Cu (space group Fm-3m), adsorbed atomic Si on the (111) surface, unreconstructed, with the A step (close-packed, with a square microfacet), on the vicinal (557) surface with terraces 12.4 Å wide, one Si per 7.6 Å of step, with Si at the step, bonded to 2 Cu of the step's foot, 2 Cu of the step's edge and 1 Cu of the terrace by r2SCAN+rVV10 on rescaled PBEsol geometries (remark: not checked against measurements) → E − E(most stable terrace site) -1.05 eV